Computed values

Q: What does PBEsol give for B20 CrSi (ε_biax = +3% in the (111) plane) (remark: doubtful: the average over energy may be far from the value at the Fermi level itself, and can even change the other way)?
A: The N(E) within ~0.2 eV of EF is 1.117 states/eV per atom.

Q: What does PBEsol give for In2GeS4 (space group I-4m2)?
A: The N(E) within ~0.2 eV of EF is 0.170 states/eV per atom.

Task: estimate the PBEsol result for PbGeTe6 (space group P4/mmm) (ε_biax = +0.8% in the (110) plane).
Answer: N(E) within ~0.2 eV of EF 0.402 states/eV per atom and mean in-plane stress σ∥ (positive = tensile) 0.405 GPa

Q: What does vdW-DF2 give for Sn2ZrSe4Te2 (space group P-3m1)?
A: The N(E) within ~0.2 eV of EF is 0.386 states/eV per atom.

Task: estimate the optB88-vdW result for RePtS2Se2 (space group Cm).
Answer: N(E) within ~0.2 eV of EF 0.651 states/eV per atom

Task: estimate the TASK result for NiAu3In (space group I4mm).
Answer: N(E) within ~0.2 eV of EF 0.487 states/eV per atom

Q: What does HSE06 give for W5MoNi2 (space group P-4m2)?
A: The N(E) within ~0.2 eV of EF is 0.758 states/eV per atom.

Task: estimate the TM result for In2Sn2O5 (space group P-3m1) (constrained to the In2Zn2O5 lattice).
Answer: N(E) within ~0.2 eV of EF 0.127 states/eV per atom

Q: What does TM give for TiMn2Cd (space group P4/mmm) (remark: doubtful)?
A: The N(E) within ~0.2 eV of EF is 0.763 states/eV per atom, the mean Fermi speed is 2.273 10⁵ m/s, the spin polarization near EF is -83.58 % and the max. atomic spin moment ms is 2.602 Bohr magnetons.

Q: What does WC give for Ag3In2 (space group P-3m1)?
A: The N(E) within ~0.2 eV of EF is 0.261 states/eV per atom.

Q: What does rSCAN give for Zr2Co2Ni (space group Immm)?
A: The N(E) within ~0.2 eV of EF is 1.115 states/eV per atom.

Task: estimate the v2-sregTM result for Ca2MgRhO6 (space group R-3) (on the lattice of Sr2MgRhO6).
Answer: N(E) within ~0.2 eV of EF 0.208 states/eV per atom, spin polarization near EF 8.66 % and max. atomic spin moment ms 1.387 Bohr magnetons

Task: estimate the rVV10 result for Ta4C3 (space group R-3m) (constrained to the Hf4C3 lattice).
Answer: N(E) within ~0.2 eV of EF 0.291 states/eV per atom

Q: What does optB88-vdW give for ScTaPt4Ga2 (space group P-6m2) (pressure: 6 GPa)?
A: The N(E) within ~0.2 eV of EF is 0.448 states/eV per atom.

Q: What does HSE06 give for Co5PbGe (space group P4/mmm) (remark: doubtful: the cell isn't fully relaxed)?
A: The N(E) within ~0.2 eV of EF is 0.383 states/eV per atom, the spin polarization near EF is -33.80 % and the max. atomic spin moment ms is 2.240 Bohr magnetons.

Q: What does r²SCAN give for CrRuFeAl (space group F-43m)?
A: The N(E) within ~0.2 eV of EF is 0.773 states/eV per atom, the mean Fermi speed is 2.051 10⁵ m/s, the spin polarization near EF is -40.50 % and the max. atomic spin moment ms is 2.350 Bohr magnetons.